Calculated properties

CoAl (Pm-3m, No. 221), relaxed [111] tensile loading at a fixed hydrostatic pressure of −2 GPa, stress and strain measured from equilibrium at that pressure | r2SCAN meta-GGA (remark: run without spin, though a magnetic state lies lower at the highest stress) | ε_trans along [1-10] at ε_axial = +30% -5.2 % | ε_trans along [1-10] at ε_axial = +32.5% -5.6 %
TiO2 (I4_1/amd, No. 141), anatase structure, uniaxial tension along [110], all other stress components relaxed | r2SCAN meta-GGA (remark: past the first instability in r2SCAN) | ε_trans (⊥ load, ⊥ [001]) at ε_axial = +7.5% -2.9 % | ε_trans (⊥ load, ⊥ [001]) at ε_axial = +10% -3.8 % | ε_trans (⊥ load, ⊥ [001]) at ε_axial = +12.5% -4.6 % | ε_trans (⊥ load, ⊥ [001]) at ε_axial = +15% -5.3 % | ε_trans (⊥ load, ⊥ [001]) at ε_axial = +17.5% -5.9 % | ε_trans (⊥ load, ⊥ [001]) at ε_axial = +20% -6.5 %